Calculations on ThNi2Si2 (I4/mmm, no. 139) with GGA-PBEsol yield a ρ of 8.70 g cm⁻³, an energy above the lowest-energy combination of other phases of 20 meV/atom and a DOS(EF) of 0.53 per eV per atom. In the lab, ThNi2Si2 (I4/mmm) shows a density of 8.49 g/cm³ (ThCr2Si2 type, X-ray density, X-ray diffraction).
With r2SCAN meta-GGA, we obtain for PdAu2Ga3 (P21/m, no. 11) a ρ of 11.53 g cm⁻³, an energy above the lowest-energy combination of other phases of 16 meV/atom, an atomization energy per atom of 3.58 eV/atom and a DOS(EF) of 0.26 per eV per atom.
With GGA-PBEsol, we obtain for Ti3Zn3O (Fd-3m, no. 227) a ρ of 6.51 g cm⁻³, an energy above the lowest-energy combination of other phases of -28 meV/atom and a DOS(EF) of 0.67 per eV per atom.
With r2SCAN meta-GGA, we obtain for Nb2CuSi2 (Immm, no. 71) a ρ of 7.00 g cm⁻³, an energy above the lowest-energy combination of other phases of 24 meV/atom, an atomization energy per atom of 5.77 eV/atom and a DOS(EF) of 0.42 per eV per atom.
With r2SCAN meta-GGA, we obtain for kutnahorite (CaMn(CO3)2) a ρ of 3.19 g cm⁻³, an energy above the lowest-energy combination of other phases of -1 meV/atom and an atomization energy per atom of 5.85 eV/atom. In experiments on it, the density is 3.12 g/cm³ (kutnahorite, dolomite type, specific gravity).
With GGA-PBEsol, we obtain for PbMg7Hg8O16 (C2/m, no. 12) a ρ of 8.28 g cm⁻³ and an energy above the lowest-energy combination of other phases of 25 meV/atom.
With r2SCAN meta-GGA, we obtain for ordered Ba0.75Sr0.25TiO3 (I4mm, no. 107) a ρ of 5.77 g cm⁻³, an energy above the lowest-energy combination of other phases of 6 meV/atom and an atomization energy per atom of 6.45 eV/atom.
Calculations on double perovskite Sr2LaBiO6 with r2SCAN meta-GGA yield a ρ of 6.47 g cm⁻³ and an atomization energy per atom of 5.28 eV/atom.
Calculations on HfMn2Al5 (I4/mmm) with r2SCAN meta-GGA yield a ρ of 5.79 g cm⁻³, an energy above the lowest-energy combination of other phases of -7 meV/atom, an atomization energy per atom of 4.24 eV/atom and a DOS(EF) of 0.33 per eV per atom.
With r2SCAN meta-GGA, we obtain for Ba2TiO4 (P21/c, no. 14) a ρ of 5.16 g cm⁻³, an energy above the lowest-energy combination of other phases of -21 meV/atom and an atomization energy per atom of 6.16 eV/atom. In the lab, it shows a density of 5.3 g/cm³ (pycnometric).
Calculations on NdZrSb (I4/mmm, no. 139) with GGA-PBEsol yield a ρ of 7.64 g cm⁻³, an energy above the lowest-energy combination of other phases of -38 meV/atom and a DOS(EF) of 1.03 per eV per atom.
Calculations on SrGa2Te2Se2 (Cccm) with r2SCAN+rVV10 yield a ρ of 5.07 g cm⁻³, an energy above the lowest-energy combination of other phases of 21 meV/atom and an atomization energy per atom of 3.67 eV/atom.
With vdW-DF3-opt2, we obtain for HgGa2Te2 (R-3m, no. 166) a ρ of 6.15 g cm⁻³.
Calculations on ZrPd6Bi (Fm-3m) with r2SCAN meta-GGA yield a ρ of 11.75 g cm⁻³, an energy above the lowest-energy combination of other phases of 91 meV/atom, an atomization energy per atom of 4.53 eV/atom and a DOS(EF) of 0.51 per eV per atom.
With r2SCAN+rVV10, we obtain for CaPbTe2 (I41/amd, no. 141) a ρ of 6.25 g cm⁻³, an energy above the lowest-energy combination of other phases of 13 meV/atom and an atomization energy per atom of 3.76 eV/atom.
With r2SCAN+rVV10, we obtain for cubic CsCaCl3 a ρ of 3.00 g cm⁻³, an energy above the lowest-energy combination of other phases of -19 meV/atom and an atomization energy per atom of 4.06 eV/atom. In the lab, it shows a density of 2.9 g/cm³.